- orthorhombic CaCo4O5 (space group Pnnm): r2SCAN+U density ρ 4.62 g/cm^3
- monoclinic O2Pb3Te (space group P21/m): DFT-PBE density ρ 8.07 g/cm^3, signed distance to the hull of all other phases (positive above) 14 meV per atom, cohesion energy 3.77 eV atom⁻¹
- cubic BeMn2S4 (space group Fd-3m): DFT-r2SCAN density ρ 3.48 g/cm^3, signed distance to the hull of all other phases (positive above) 78 meV per atom, cohesion energy 4.08 eV atom⁻¹, density of states at the Fermi level 0.41 per eV per atom
- half-Heusler PdSnZr: DFT-r2SCAN density ρ 8.18 g/cm^3, signed distance to the hull of all other phases (positive above) -164 meV per atom, cohesion energy 5.21 eV atom⁻¹ [measured: density 8.32 g/cm³ (AgAsMg type, powder, X-ray density)]
- CoBC4N4 (space group P42/mcm): DFT-r2SCAN density ρ 2.14 g/cm^3, signed distance to the hull of all other phases (positive above) 415 meV per atom, cohesion energy 5.92 eV atom⁻¹
- hexagonal Hf2Sn3Zr3 (space group P63/mcm): DFT-r2SCAN density ρ 9.15 g/cm^3, signed distance to the hull of all other phases (positive above) -14 meV per atom, cohesion energy 5.51 eV atom⁻¹, density of states at the Fermi level 0.48 per eV per atom
- tetragonal Cl6Cs2MnNa (space group P4/mmm): r2SCAN+U+rVV10 density ρ 3.38 g/cm^3
- orthorhombic ClHgLiO (space group Pmma): DFT-PBE density ρ 5.66 g/cm^3, signed distance to the hull of all other phases (positive above) -7 meV per atom, cohesion energy 2.69 eV atom⁻¹
- KLi2LaAs2 (space group P-3m1): DFT-r2SCAN density ρ 3.82 g/cm^3, signed distance to the hull of all other phases (positive above) -6 meV per atom, cohesion energy 3.38 eV atom⁻¹
- Nb4Hg (space group R-3m): DFT-r2SCAN density ρ 10.25 g/cm^3, signed distance to the hull of all other phases (positive above) 193 meV per atom, cohesion energy 5.05 eV atom⁻¹, density of states at the Fermi level 0.98 per eV per atom
- antifluorite Ca2Ge: DFT-r2SCAN density ρ 2.75 g/cm^3, signed distance to the hull of all other phases (positive above) -75 meV per atom, cohesion energy 3.41 eV atom⁻¹
- monoclinic Ag3F14Hf2 (space group C2/m): DFT-PBE density ρ 5.22 g/cm^3, signed distance to the hull of all other phases (positive above) 0 meV per atom, cohesion energy 4.42 eV atom⁻¹
- tetragonal Ba8Mn2O9 (space group P-4m2): DFT-r2SCAN density ρ 5.93 g/cm^3, signed distance to the hull of all other phases (positive above) 55 meV per atom, cohesion energy 5.03 eV atom⁻¹, density of states at the Fermi level 0.11 per eV per atom
- orthorhombic AlFeO6Sc2 (space group Pmn21): r2SCAN+U density ρ 4.15 g/cm^3, signed distance to the hull of all other phases (positive above) 30 meV per atom
- trigonal Ca3H4O5 (space group P-3m1): r2SCAN+rVV10 density ρ 2.52 g/cm^3, signed distance to the hull of all other phases (positive above) 20 meV per atom, cohesion energy 4.76 eV atom⁻¹
- orthorhombic Ge2Ni5SiY (space group Cmcm): DFT-r2SCAN density ρ 7.32 g/cm^3, signed distance to the hull of all other phases (positive above) 53 meV per atom, cohesion energy 4.96 eV atom⁻¹, density of states at the Fermi level 0.55 per eV per atom
- NaSr2RhO6 (space group P21): DFT-r2SCAN density ρ 4.84 g/cm^3, cohesion energy 4.50 eV atom⁻¹
- monoclinic KMn3O6 (space group Cm): r2SCAN+U density ρ 3.53 g/cm^3, signed distance to the hull of all other phases (positive above) 10 meV per atom
- monoclinic As2O3 (space group Cc), non-spin-polarized: r2SCAN+rVV10 density ρ 4.07 g/cm^3, cohesion energy 4.22 eV atom⁻¹ [measured: As2O3 (cubic, Fd-3m): density 3.865 g/cm³; As2O3 (arsenolite, Fd-3m): cohesive energy 4.1007 eV per atom (0 K)]
- trigonal In2MgS4 (space group P3m1): r2SCAN+rVV10 density ρ 3.82 g/cm^3, signed distance to the hull of all other phases (positive above) 91 meV per atom, cohesion energy 3.74 eV atom⁻¹ [measured: In2MgS4 (spinel, Fd-3m): density 4.132 g/cm³ (X-ray density)]
- trigonal CoNiSe2 (space group P-3m1): DFT-PBE density ρ 7.58 g/cm^3, signed distance to the hull of all other phases (positive above) 123 meV per atom, cohesion energy 3.94 eV atom⁻¹, density of states at the Fermi level 0.94 per eV per atom
- hexagonal F6MoSc (space group P-6): DFT-r2SCAN density ρ 3.56 g/cm^3, signed distance to the hull of all other phases (positive above) 109 meV per atom, cohesion energy 5.18 eV atom⁻¹
- Fe2NiP (space group I-4): DFT-PBE density ρ 7.57 g/cm^3, signed distance to the hull of all other phases (positive above) -1 meV per atom, cohesion energy 4.91 eV atom⁻¹, density of states at the Fermi level 0.72 per eV per atom
- Zn2CoMnO4 (space group Pc): r2SCAN+U+rVV10 density ρ 5.30 g/cm^3, signed distance to the hull of all other phases (positive above) 26 meV per atom
- cubic Li3Tl (space group Fm-3m): DFT-r2SCAN density ρ 5.11 g/cm^3, signed distance to the hull of all other phases (positive above) -6 meV per atom, cohesion energy 1.96 eV atom⁻¹, density of states at the Fermi level 0.36 per eV per atom
- monoclinic Ca4MnO5 (space group C2/m): r2SCAN+U density ρ 3.72 g/cm^3, signed distance to the hull of all other phases (positive above) 18 meV per atom
- triclinic C2Cl3O2Pt2 (space group P1), non-spin-polarized: r2SCAN+D4 density ρ 5.11 g/cm^3
- Ba3Sc4O9 (space group R-3): DFT-r2SCAN density ρ 5.31 g/cm^3, cohesion energy 6.50 eV atom⁻¹
- hexagonal Cs7PTe2 (space group P63/mmc): DFT-PBE density ρ 3.62 g/cm^3, signed distance to the hull of all other phases (positive above) 41 meV per atom, cohesion energy 2.00 eV atom⁻¹
- trigonal As2KLi2Sr (space group P-3m1), non-spin-polarized: DFT-r2SCAN density ρ 3.15 g/cm^3, cohesion energy 2.75 eV atom⁻¹, density of states at the Fermi level 0.707 per eV per atom
- cubic LiPd3 (space group Fm-3m): DFT-PBE density ρ 9.10 g/cm^3, signed distance to the hull of all other phases (positive above) 86 meV per atom, cohesion energy 3.37 eV atom⁻¹, density of states at the Fermi level 1.44 per eV per atom
- tetragonal Pb3Pd2Y12 (space group I4/mmm): DFT-r2SCAN density ρ 6.39 g/cm^3, signed distance to the hull of all other phases (positive above) 108 meV per atom, cohesion energy 4.36 eV atom⁻¹, density of states at the Fermi level 0.71 per eV per atom